Compound, Symmetry, Functional, Remark, Formation energy referenced to the P-6m2 phases of CoNi and CoPd [meV per atom]
orthorhombic Co2NiPd, Pmm2, DFT-LDA, doubtful: it includes the strain energy of another functional's geometry, 19.16